{"compound": "rhombohedral ZnSiN2 (zinc silicon nitride)", "space_group": "R-3m, No. 166", "method": "DFT-PBEsol", "computed bandgap [eV]": 2.25}